[PBEsol] Ta self-diffusion along the Σ3 (112)[1-10] symmetric tilt grain boundary in bcc Ta (remark: the same calculation in r2SCAN missed its lab check): formation energy of the Ta vacancy = 2.75 eV, formation energy of the Ta self-interstitial = 4.06 eV